First-principles data

According to r2SCAN meta-GGA, Sc5In2Bi (space group I4/mcm) has a ΔE$_f$ of -0.51 eV atom⁻¹.

According to r2SCAN meta-GGA, La$_2$Mg$_3$In$_4$ (space group Cmce) has a ΔE$_f$ of -0.44 eV atom⁻¹.

At the r2SCAN meta-GGA level, Zr$_4$PtCu$_3$ (space group Pmm2) shows a ΔE$_f$ of -0.39 eV atom⁻¹.

According to r2SCAN+rVV10, Rb$_4$Y$_3$ScS$_8$ (space group R$\bar{3}$m) has a ΔE$_f$ of -2.13 eV atom⁻¹.

According to r2SCAN meta-GGA, ScPd$_3$In$_2$ (space group P$\bar{3}$m1) has a ΔE$_f$ of -0.78 eV atom⁻¹.

At the r2SCAN meta-GGA level, EuRh6Si4 (space group P-6m2) shows a ΔE$_f$ of -0.97 eV atom⁻¹.

According to r2SCAN+rVV10, Ba$_3$Mg$_2$Bi$_4$ (space group C2/m) has a ΔE$_f$ of -0.87 eV atom⁻¹.

At the r2SCAN meta-GGA level, Ta$_3$VW$_2$ (space group P4/mmm) shows a ΔE$_f$ of -0.07 eV atom⁻¹.